Computed values

compound, space group, system, method, remark, maximum zone-center phonon frequency (no LO-TO splitting) [cm-1]
ordered InTe0.25Se0.5S0.25, "Cm, #8", (100) plane strained biaxially by -3%, HSE06+D3(BJ), without LO-TO splitting, 299
Pb2CaSnTe4, P2/m, -, PET-OMat-S (machine-learned potential), without LO-TO splitting, 157
MoNb, "Imma, #74", -, r²SCAN, without LO-TO splitting, 253
Cs2Ac2SeS3, Pm, -0.8% uniaxial strain along [100], r²SCAN, without LO-TO splitting, 230
C3V4, "Cmmm, #65", -, GGA-PBEsol, without LO-TO splitting, 769
AlCLu3, "Pm-3m, #221", in the Y3AlC lattice, HSEsol, without LO-TO splitting, 371
GaPt2Sc, "P63/mmc, #194", -, GGA-PBEsol, without LO-TO splitting, 224
ordered LaOCl0.5I0.5, "P4mm, #99", -, GGA-PBEsol, without LO-TO splitting, 459